Computed values

Formula	Symmetry	Case	Theory	Remark	Result
ScBaGeF	No. 129	(110) biaxial strain, ε = +2%	PBEsol	-	elastic strain energy 4.892 meV/atom; average in-plane stress (tensile positive) 1.562 GPa
4H-carborundum	-	(10-10)-plane biaxial strain: +1%, cell clamped out of plane	PBEsol	-	elastic strain energy 3.118 meV/atom; average in-plane stress (tensile positive) 5.570 GPa
Mn-Co-Al compound Mn2CoAl	No. 216	(110) biaxial strain, ε = -3%	PET-OMat-S+D3(BJ) (machine-learned potential)	-	elastic strain energy 30.44 meV/atom; average in-plane stress (tensile positive) -15.47 GPa
Zn8SeTe7	No. 156	(10-10) biaxial strain, ε = -2%	PET-OMAD-S (machine-learned potential)	-	elastic strain energy 6.308 meV/atom; average in-plane stress (tensile positive) -1.888 GPa
α-beryllium monoxide	-	+1.8% shear deformation between [11-20] and [0001]	PET-OMAD-S (machine-learned potential)	-	elastic strain energy 0.873 meV/atom; shear stress component 2.251 GPa
zinc-blende indium monoantimonide	-	-1.2% uniaxial deformation along [001]	PET-OMat-S (machine-learned potential)	-	elastic strain energy 0.384 meV/atom; uniaxial tensile stress (negative in compression) -0.300 GPa
ZnTe	F-43m	+1.5% biaxial strain in the (111) plane	PBEsol	-	elastic strain energy 3.729 meV/atom; average in-plane stress (tensile positive) 1.485 GPa
cadmium mercury zinc telluride (Cd2HgZnTe4)	No. 156	+2.25% shear deformation between [0001] and [11-20]	Stillinger-Weber (force field)	-	elastic strain energy 0.810 meV/atom; shear stress component 0.357 GPa
Na2GeMoN4	No. 82	+1.6% [001] uniaxial strain, lateral dimensions fixed	PBEsol	-	elastic strain energy 1.097 meV/atom; uniaxial tensile stress (negative in compression) 1.548 GPa
calcium wolframate (CaWO4)	No. 88	-3% uniaxial deformation along [001]	SevenNet-l3i5 (machine-learned potential)	-	elastic strain energy 3.677 meV/atom; uniaxial tensile stress (negative in compression) -2.962 GPa
Sr-Mg-Bi compound SrMg2Bi2	No. 139	(001) biaxial strain, ε = -1%	PBEsol+D3	-	elastic strain energy 1.408 meV/atom; average in-plane stress (tensile positive) -0.790 GPa
TeSeO6	No. 148	+1.2% uniaxial deformation along [0001]	rev-vdW-DF2	-	elastic strain energy 0.801 meV/atom; uniaxial tensile stress (negative in compression) 2.190 GPa
AlBN2	No. 26	(001)-plane biaxial strain: +1%, cell clamped out of plane	r2SCAN	-	elastic strain energy 2.987 meV/atom; average in-plane stress (tensile positive) 6.413 GPa
cesium cadmium sulfide (Cs2CdS2)	No. 72	(010) biaxial strain, ε = +1.6%	PBEsol	-	elastic strain energy 2.101 meV/atom; average in-plane stress (tensile positive) 0.609 GPa
Cd4S3Te	No. 8	-1.5% uniaxial deformation along [100]	N12	-	elastic strain energy 1.100 meV/atom; uniaxial tensile stress (negative in compression) -0.730 GPa
SnGe5S2Te4	Cm	-2% uniaxial strain along [100]	PET-MAD-S 1.6 (machine-learned potential)	doubtful: the cells may differ in a second way, such as a distortion that only some of them made, so their differences needn't come from the stated change	elastic strain energy -0.590 meV/atom; uniaxial tensile stress (negative in compression) 2.068 GPa
ditantalum pentoxide (Ta2O5)	No. 59	-3% uniaxial deformation along [010]	r2SCAN	-	elastic strain energy 10.08 meV/atom; uniaxial tensile stress (negative in compression) -7.678 GPa
francium lutetium selenide (FrLuSe2)	No. 166	(10-10) biaxial strain, ε = +0.8%	r2SCAN+SOC	-	elastic strain energy 1.067 meV/atom; average in-plane stress (tensile positive) 0.662 GPa
cadmium monosulfide (CdS)	No. 160	(0001) biaxial strain, ε = +2.25%	MACE-MPA-0 (machine-learned potential)	-	elastic strain energy 7.029 meV/atom; average in-plane stress (tensile positive) 1.863 GPa
AlInSe2Te	No. 8	(001) biaxial strain, ε = +1.6%	r2SCAN+rVV10	-	elastic strain energy 4.986 meV/atom; average in-plane stress (tensile positive) 1.873 GPa
alpha-PbO2-type germanium(IV) oxide	-	+5.4% shear deformation between [001] and [010]	AM05	-	elastic strain energy 9.763 meV/atom; shear stress component 6.126 GPa
Ruddlesden-Popper ZrBa2O4	No. 139	-1% uniaxial deformation along [100]	PBEsol	-	elastic strain energy 1.186 meV/atom; uniaxial tensile stress (negative in compression) -2.140 GPa
AlNbO4	Cmmm	+1.5% uniaxial strain along [100]	PBEsol	-	elastic strain energy 3.842 meV/atom; uniaxial tensile stress (negative in compression) 8.326 GPa
Cd5S3Se2	No. 119	+2% uniaxial deformation along [001]	SevenNet-l3i5 (machine-learned potential)	-	elastic strain energy 0.863 meV/atom; uniaxial tensile stress (negative in compression) 0.520 GPa